Computed values

Crystal & Space group & Functional & Remark & Result \\
\hline
AgCuGa$_{2}$Se$_{4}$ & I$\bar{4}$, no. 82 & r²SCAN & - & band gap's slope at 300 K (by vibrations at a fixed lattice) -0.03 meV/K; band gap's zero point shift (by vibrations at a fixed lattice) -27 meV; band gap's shift at 300 K (by vibrations at a fixed lattice) -24 meV \\
marcasite-type RuTe2 & Pnnm & r²SCAN & - & band gap's slope at 300 K -0.38 meV/K; band gap's zero point shift -55 meV; band gap's shift at 300 K -134 meV; band gap's change from 0 to 300 K -79 meV; mean electronic permittivity 17.70 \\
Ag3P11 & Cm & r²SCAN & - & band gap's slope at 300 K (by thermal expansion) 0.04 meV/K; band gap's zero point shift (by thermal expansion) 9 meV; band gap's shift at 300 K (by thermal expansion) 16 meV \\
RbNa2SmI6 & R3 & r²SCAN & 4f levels left out & band gap's slope at 300 K (by vibrations at a fixed lattice) -1.65 meV/K; band gap's zero point shift (by vibrations at a fixed lattice) -285 meV; band gap's shift at 300 K (by vibrations at a fixed lattice) -679 meV \\
TcP$_{3}$ & Pnma, no. 62 & r²SCAN & - & band gap's slope at 300 K -0.23 meV/K; band gap's zero point shift -62 meV; band gap's shift at 300 K -103 meV; band gap's change from 0 to 300 K -41 meV; mean electronic permittivity 18.70 \\
Al$_{4}$CO$_{4}$ & Cmc2$_{1}$, no. 36 & r²SCAN & - & band gap's slope at 300 K (by thermal expansion) 0.00 meV/K; band gap's zero point shift (by thermal expansion) -27 meV; band gap's shift at 300 K (by thermal expansion) -24 meV \\
Ga$_{8}$As$_{7}$P & F$\bar{4}$3m, no. 216 & r²SCAN & - & band gap's slope at 300 K (by thermal expansion) -0.14 meV/K; band gap's zero point shift (by thermal expansion) -33 meV; band gap's shift at 300 K (by thermal expansion) -54 meV \\
CdGaON & Pca21 & r²SCAN & - & band gap's slope at 300 K -0.37 meV/K; band gap's zero point shift -179 meV; band gap's shift at 300 K -243 meV; band gap's change from 0 to 300 K -64 meV; mean electronic permittivity 5.70 \\
BaSrTi$_{2}$O$_{6}$ & I4mm, no. 107 & r²SCAN & - & band gap's slope at 300 K (by vibrations at a fixed lattice) 0.30 meV/K; band gap's zero point shift (by vibrations at a fixed lattice) -354 meV; band gap's shift at 300 K (by vibrations at a fixed lattice) -250 meV \\
ZnIn$_{2}$Se$_{3}$S & P1, no. 1 & r²SCAN & - & band gap's slope at 300 K (by vibrations at a fixed lattice) -0.53 meV/K; band gap's zero point shift (by vibrations at a fixed lattice) -73 meV; band gap's shift at 300 K (by vibrations at a fixed lattice) -194 meV \\
In$_{4}$As$_{3}$P & P$\bar{4}$3m, no. 215 & r²SCAN & - & band gap's slope at 300 K (by thermal expansion) -0.09 meV/K; band gap's zero point shift (by thermal expansion) -20 meV; band gap's shift at 300 K (by thermal expansion) -33 meV \\
InGaO$_{3}$ & R$\bar{3}$, no. 148 & r²SCAN & - & band gap's slope at 300 K (by vibrations at a fixed lattice) -0.52 meV/K; band gap's zero point shift (by vibrations at a fixed lattice) -375 meV; band gap's shift at 300 K (by vibrations at a fixed lattice) -455 meV \\